* Bi3Na (space group Pm-3m): linear response in PBEsol λ 1.67
* V3TiGe2Si6 (space group C222), spin-orbit: if heavy: linear response in r²SCAN λ 0.28
* BeV2Si3 (space group C222_1), spin-orbit: if heavy: linear response in r²SCAN λ 0.33
* cubic antiperovskite ZnNi3N: linear response in PBEsol λ 1.10
* TcGe (space group P2_13), spin-orbit: if heavy: linear response in r²SCAN λ 0.56
* InNb6Si (space group F4_132): linear response in PBEsol λ 1.71
* Li5B6C6 (space group P-31m), spin-orbit: if heavy: linear response in r²SCAN λ 0.78
* Ti (titanium) (space group R-3m), spin-orbit: if heavy: linear response in r²SCAN λ 0.86; vs measured: Ti (hcp, P63/mmc): electron–phonon coupling constant = 0.38
* NbTi3N4 (space group R-3m): linear response in r²SCAN λ 0.53
* GaTc2Mo (space group P4_2/mmc), spin-orbit: if heavy: linear response in r²SCAN λ 0.53
* Nb2TiC3 (space group C2/m), spin-orbit: if heavy: linear response in r²SCAN λ 0.67
* Be3Au2Pd (space group P4mm): linear response in r²SCAN λ 0.45